| compound | symmetry | system | method | volume [Å³ per atom] |
|---|---|---|---|---|
| ordered AlP0.75Sb0.25 | I-42m | - | r2SCAN meta-GGA | 22.5 |
| TaNb2Au6 | R-3m | at 6 GPa | HSE06 hybrid DFT | 16.6 |
| BaPdSiGe2 | I4mm | - | r2SCAN+SOC | 21.1 |
| Fr2AsOCl3F2 | Cm | - | r2SCAN meta-GGA | 27.8 |
| ordered AuBr0.5I0.5 | P-42_1m | pressurized to 2 GPa | DFT-LDA | 25.7 |
| PdHgF6 | R-3 | - | r2SCAN+rVV10 | 13.4 |
| Zn2Hg2SeS3 | P1 | - | SevenNet-0 (machine-learned potential) | 24.2 |
| ordered CuIn0.5Al0.5S2 | I-42m | - | DFT-LDA | 19.1 |